DFT results

According to HSE06 hybrid DFT, an yttrium-on-indium substitution (YIn) in cubic In2O3 (charge +1, spin 1/2, on the In site with 6 O at a mean 2.19 Å, about C2 symmetry, nucleus: In with 5 O at 2.10 to 2.20 Å, 2.53 Å from the atom with the most spin, mean of 2 alike) (remark: the isotropic part lacks core polarization) has a smallest-magnitude principal component of the indium-115 hyperfine interaction of -138 MHz, an intermediate-magnitude principal value of the ¹¹⁵In hyperfine tensor of -141 MHz and a largest-magnitude principal value of the ¹¹⁵In hyperfine tensor of -142 MHz.